r²SCAN+rVV10 gives La₆RuIr₂Br₃ (C2/m, no. 12) a ratio of absorption cross-section to particle volume for a small sphere suspended in water at wavelengths of 400 to 700 nm of 12 μm²/μm³ and a ratio of absorption cross-section to particle volume for a small sphere suspended in water at wavelengths of 700 to 1350 nm of 8.3 μm²/μm³.